Task: estimate the r2SCAN+rVV10 result for the reaction W-O + H2S → W-SH + H-O of one molecule with one W-O bond in WO₃ glass (transition state for attack on a representative 2.02 Å W–O bond, attacked W coordinated by 5 O, leaving O by 2 W at 170° to that bond) (remark: a learned potential made the glass; its cells are open ones, with large voids; the attacked bond doesn't fully break).
Answer: Bader atomic charge Q of the attacked tungsten centre 2.80 e, atoms-in-molecules (AIM) net charge of the leaving oxygen -1.14 e, AIM charge on the sulfur atom from the reactant molecule -0.43 e and Bader charge on the transferred H atom 0.59 e